DFT results

rhombohedral RuIrF6 (ruthenium iridium fluoride) in R-3 was studied in r²SCAN+rVV10, where its volume per atom equals 11.8 Å^3/atom.